Simulation summary

[r²SCAN+rVV10] AlNbIrTe5 [P63mc, hexagonal] (remark: the magnetic order is undecided): total magnetic moment per atom = 0.09 μB per atom
[r²SCAN+U] TiSi2O5 [P-1]: total magnetic moment per atom = 0.00 μB per atom
[DFT-r2SCAN] Ga3O4 [P-1, triclinic]: total magnetic moment per atom = 0.00 μB per atom
[r²SCAN+rVV10] zinc-blende GaBi [F-43m]: total magnetic moment per atom = 0.00 μB per atom
[r²SCAN+rVV10] Cu4OI2 [I-42m]: total magnetic moment per atom = 0.00 μB per atom
[r²SCAN+rVV10] ZnVS3 [C2221, orthorhombic]: total magnetic moment per atom = 0.00 μB per atom
[DFT-r2SCAN] HfMo2O5 [P21/c, monoclinic]: total magnetic moment per atom = 0.00 μB per atom
[r²SCAN+rVV10] Bi2ZnZrO6 [P21]: total magnetic moment per atom = 0.00 μB per atom
[DFT-r2SCAN] ZnAl3O5 [P21/c, monoclinic]: total magnetic moment per atom = 0.00 μB per atom
[DFT-r2SCAN] TiV5Ga2 [R3m, rhombohedral]: total magnetic moment per atom = 0.12 μB per atom
[DFT-r2SCAN] Sr2GeO3 [P3]: total magnetic moment per atom = 0.00 μB per atom
[DFT-r2SCAN] Ca5GeP2 [P63/mmc]: total magnetic moment per atom = 0.00 μB per atom
[DFT-r2SCAN] Mn5Ge [Cmmm, orthorhombic] (remark: the magnetic order is undecided): total magnetic moment per atom = 0.40 μB per atom
[DFT-HSE06] Ra2ZrO4 [P21/c]: total magnetic moment per atom = 0.00 μB per atom
[DFT-r2SCAN] Ti3Co20B6 [Fm-3m, cubic]: total magnetic moment per atom = 0.81 μB per atom; vs lab value: Ti3Co20B6 (phase not stated): saturation moment per atom = 0.469 μB (4.2 K, at 1.8 T)
[DFT-r2SCAN] Fe7Al27N34 [C222]: total magnetic moment per atom = 0.00 μB per atom